DFT results

Al4Mo2Zr(110) surface (space group I4/mmm) by the study of adsorption in HSE06+D4 (starting from r2SCAN's structures) → HSE06-D4 Ead of Cl -2.157 eV
TiNb2C2 (space group C2/c), (11-1) surface by the study of adsorption in HSE06+D4 (starting from r2SCAN's structures) → HSE06-D4 Ead of Cl -3.20 eV